| Formula | Symmetry | Method | Result |
|---|---|---|---|
| NaPdF4 | P21/c | DFT-r2SCAN | largest altermagnetic band splitting 0.11 eV; average AM spin splitting 0.019 eV; stabilization energy of the best altermagnetic state over the best non-altermagnetic state 0.0 meV per magnetic atom |
| CoFeMoO6 | P-421m | r2SCAN+rVV10 | largest altermagnetic band splitting 0.43 eV; average AM spin splitting 0.084 eV; stabilization energy of the best altermagnetic state over the best non-altermagnetic state -0.3 meV per magnetic atom |
| MnO2Zn | P41212 | r2SCAN+U | largest altermagnetic band splitting 0.24 eV; average AM spin splitting 0.024 eV; stabilization energy of the best altermagnetic state over the best non-altermagnetic state 13.8 meV per magnetic atom |
| FNi2O4P | I41/amd | r2SCAN+U | largest altermagnetic band splitting 0.37 eV; stabilization energy of the best altermagnetic state over the best non-altermagnetic state 2.9 meV per magnetic atom |
| O4RuTi | Pbcn | r2SCAN+U | largest altermagnetic band splitting 0.40 eV; average AM spin splitting 0.064 eV; stabilization energy of the best altermagnetic state over the best non-altermagnetic state 3.2 meV per magnetic atom |
| ClCrI | C2/c | r2SCAN+U | largest altermagnetic band splitting 0.23 eV; average AM spin splitting 0.036 eV; stabilization energy of the best altermagnetic state over the best non-altermagnetic state 1.9 meV per magnetic atom |
| MnO4Pt | I41md | r2SCAN+U | largest altermagnetic band splitting 0.47 eV; average AM spin splitting 0.077 eV; stabilization energy of the best altermagnetic state over the best non-altermagnetic state 6.3 meV per magnetic atom |
| Cl2Ni | Pnnm | r2SCAN+U+rVV10 | largest altermagnetic band splitting 0.52 eV; average AM spin splitting 0.051 eV; stabilization energy of the best altermagnetic state over the best non-altermagnetic state 16.4 meV per magnetic atom |
| BaCr2H4O | I4mm | DFT-r2SCAN | largest altermagnetic band splitting 0.64 eV; average AM spin splitting 0.211 eV; stabilization energy of the best altermagnetic state over the best non-altermagnetic state 0.9 meV per magnetic atom |
| MgO3Re | R3c | DFT-r2SCAN | largest altermagnetic band splitting 0.19 eV; average AM spin splitting 0.032 eV; stabilization energy of the best altermagnetic state over the best non-altermagnetic state 56.6 meV per magnetic atom |
| AsMn2NaTe | I4mm | DFT-r2SCAN | largest altermagnetic band splitting 0.66 eV; average AM spin splitting 0.251 eV; stabilization energy of the best altermagnetic state over the best non-altermagnetic state 5.7 meV per magnetic atom |
| O4SiV2 | Pnma | r2SCAN+U | largest altermagnetic band splitting 0.03 eV; average AM spin splitting 0.002 eV; stabilization energy of the best altermagnetic state over the best non-altermagnetic state 0.2 meV per magnetic atom |
| MnTc2O8 | C2/c | DFT-r2SCAN | largest altermagnetic band splitting 0.08 eV; average AM spin splitting 0.020 eV; stabilization energy of the best altermagnetic state over the best non-altermagnetic state 0.9 meV per magnetic atom |
| FeTiF7 | I4122 | r2SCAN+U | largest altermagnetic band splitting 0.04 eV; stabilization energy of the best altermagnetic state over the best non-altermagnetic state 0.7 meV per magnetic atom |
| Cl3F3Mn2Na2 | R32 | DFT-r2SCAN | largest altermagnetic band splitting 0.05 eV; average AM spin splitting 0.011 eV; stabilization energy of the best altermagnetic state over the best non-altermagnetic state 7.0 meV per magnetic atom |
| Rb2CuNiF6 | C2 | r2SCAN+U | largest altermagnetic band splitting 0.30 eV; average AM spin splitting 0.089 eV; stabilization energy of the best altermagnetic state over the best non-altermagnetic state 0.2 meV per magnetic atom |
| CaFeO5V | C2/c | DFT-r2SCAN | largest altermagnetic band splitting 0.20 eV; average AM spin splitting 0.041 eV; stabilization energy of the best altermagnetic state over the best non-altermagnetic state 2.3 meV per magnetic atom |
| FeClF2 | P42/mnm | r2SCAN+U | largest altermagnetic band splitting 0.40 eV; average AM spin splitting 0.059 eV; stabilization energy of the best altermagnetic state over the best non-altermagnetic state 2.9 meV per magnetic atom |
| LiMnF3 | R3c | r2SCAN+U | largest altermagnetic band splitting 0.04 eV; stabilization energy of the best altermagnetic state over the best non-altermagnetic state 4.9 meV per magnetic atom |
| ClCrLaSe2 | Cmcm | DFT-r2SCAN | largest altermagnetic band splitting 0.06 eV; average AM spin splitting 0.009 eV; stabilization energy of the best altermagnetic state over the best non-altermagnetic state 0.9 meV per magnetic atom |
| NaCrF4 | P21/c | DFT-r2SCAN | largest altermagnetic band splitting 0.04 eV; average AM spin splitting 0.008 eV; stabilization energy of the best altermagnetic state over the best non-altermagnetic state 0.0 meV per magnetic atom |
| CaGeIrO5 | C2/c | DFT-r2SCAN | largest altermagnetic band splitting 0.13 eV; average AM spin splitting 0.031 eV; stabilization energy of the best altermagnetic state over the best non-altermagnetic state 0.0 meV per magnetic atom |
| HKO6Os2 | Cc | r2SCAN+rVV10 | largest altermagnetic band splitting 0.36 eV; average AM spin splitting 0.083 eV; stabilization energy of the best altermagnetic state over the best non-altermagnetic state 101.1 meV per magnetic atom |
| ordered Na0.5Li0.5MnCl3 | Pmn21 | DFT-r2SCAN | largest altermagnetic band splitting 0.02 eV; average AM spin splitting 0.004 eV; stabilization energy of the best altermagnetic state over the best non-altermagnetic state 9.7 meV per magnetic atom |